Computed values

Formula, System, Functional, Remark, Net Si growth per cycle (400 °C) [atoms/nm²], Net Ti growth per cycle (400 °C) [atoms/nm²]
thermal atomic layer deposition of TiSi2 from Ti(CH3)Cl3 followed by SiCl4 and then H2 on the Si/Ti-terminated (131) surface of C54-TiSi2 (indexed with a < b < c), "doses: 10 Pa for 2 s then 100 Pa for 10 s then 100 Pa for 10 s, with 5 s purges", a mean-field microkinetic model on optB88-vdW//rev-vdW-DF2 (worse than guessing on published processes), "this model missed its lab check; growth from the precursor alone may be false; the model has no sink for the precursor's carbon, so any that stays limits growth; saturation is unsure, as dense layers rebuild the surface; self-limited growth, off the film's composition; the amount may depend on the film's assumed reach", 1.3, 1.3